According to PBEsol, tetragonal AgAuIn4(101) (P4/mmm) (11.3 Å film) has a work function φ of 4.08 eV.

According to LDA, a nanosheet of HfSe8TiV2 has a work function φ of 5.55 eV.